Cs2AgSbBr6 (space group P-3m1, no. 164)
functional: DFT-r2SCAN
electronic permittivity by r2SCAN: 3.86

Li2TiO3 (lithium titanium oxide) (space group Imm2, no. 44)
functional: DFT-r2SCAN
electronic permittivity by r2SCAN: 4.58

Ba2PCl (space group R-3m, no. 166)
functional: DFT-r2SCAN
electronic permittivity by r2SCAN: 5.12

Cs4MoO5 (cesium molybdenum oxide) (space group C2, no. 5)
functional: DFT-r2SCAN
electronic permittivity by r2SCAN: 3.26

PbSi2O5 (space group C2, no. 5)
functional: DFT-r2SCAN
electronic permittivity by r2SCAN: 3.17

ZrTiO4 (space group Cmm2)
functional: DFT-r2SCAN
electronic permittivity by r2SCAN: 5.30

CsH (space group P63/mmc)
functional: DFT-r2SCAN
electronic permittivity by r2SCAN: 3.02

ordered Ba0.5Sr0.5O (space group R-3m, no. 166)
functional: DFT-r2SCAN
electronic permittivity by r2SCAN: 3.75

spinel Y2CdSe4 (space group Fd-3m, no. 227)
functional: DFT-r2SCAN
electronic permittivity by r2SCAN: 6.40

intermetallic KGa3 (space group I-4m2, no. 119)
functional: DFT-r2SCAN
electronic permittivity by r2SCAN: 26.37

Ba2CdTeO6 (space group Fm-3m)
functional: DFT-r2SCAN
electronic permittivity by r2SCAN: 4.11

CaHfS3 (calcium hafnium sulfide) (space group Cmcm, no. 63)
functional: DFT-r2SCAN
electronic permittivity by r2SCAN: 7.30

SrHI (space group P4/nmm, no. 129)
functional: DFT-r2SCAN
electronic permittivity by r2SCAN: 4.04

Sr2MgMoO6 (space group I4/m)
functional: DFT-r2SCAN
electronic permittivity by r2SCAN: 4.36

LiCaAlF6 (LiCAF)
functional: DFT-r2SCAN
electronic permittivity by r2SCAN: 2.00

Li2ZnTiO4 (lithium zinc titanium oxide) (space group I-4, no. 82)
functional: DFT-r2SCAN
electronic permittivity by r2SCAN: 3.46